Simulation summary

When Ca on Ga's site next to Si on Ga's site in wurtzite GaN [P63mc] (charge 0, atom: N with 1 Si at 1.72 Å, 2 Ga at 1.95 to 1.96 Å and 1 Ca at 2.26 Å, 1.7 Å from the defect) is calculated with PBEsol ΔSCF on r2SCAN geometries (remark: such values missed their lab check), the N 1s binding energy shift with respect to the pristine bulk is -0.32 eV.
We ran r2SCAN ΔSCF on r2SCAN+rVV10 geometries on an N atom (bonded to C and Mo, and to Cu of the surface) of intact adsorbed Mo(NtBu)2(NMe2)2 on pristine copper (111) substrate (surface coverage 0.67 nm⁻²) (remark: not checked against measurements) and found that its core-level N 1s binding-energy shift (relative to N bonded to C and Mo in gaseous Mo(NtBu)2(NMe2)2, after adding the adsorbate-free surface's work function) is 0.33 eV, its initial-state part of the N 1s shift (relative to N bonded to C and Mo in gaseous Mo(NtBu)2(NMe2)2, after adding the adsorbate-free surface's work function) is 2.42 eV and its final-state (screening) part of the N 1s shift (relative to N bonded to C and Mo in gaseous Mo(NtBu)2(NMe2)2, after adding the adsorbate-free surface's work function) is -2.09 eV.
We ran HSE06 ΔSCF on r2SCAN+rVV10 geometries on an N atom (in C6H20AlN3; bonded to H, 2 C and Al; donating an H bond to O; N-C 1.48 Å, N-Al 1.99 Å) of reacted Al(NMe2)3 (turned into C6H20AlN3 (with H2 from the slab, on O)) on OH-terminated α-quartz SiO2(0001) with 9.7 OH nm⁻² as geminal silanols (surface coverage 0.70 nm⁻²) (remark: not checked against measurements; other products may be lower) and found that its N 1s ΔBE vs. N bonded to 2 C and Al in the gas-phase TDMAA monomer is 3.15 eV.
When an N atom (bonded to N and O) of intact adsorbed N2O on bare AlN(10-10) (coverage 1.08 per nm²) is calculated with r2SCAN ΔSCF on r2SCAN+rVV10 geometries (remark: not checked against measurements; less sure, as electrons probably drifted into a level that the hole pulls down), the core-level N 1s binding-energy shift (relative to N bonded to N and O in gaseous N2O) is -7.06 eV and the final-state (screening) part of the N 1s shift (relative to N bonded to N and O in gaseous N2O) is -3.23 eV.